Suzuki phase MnNa6Cl8
functional: r²SCAN
largest spin moment on one atom: 4.442 μB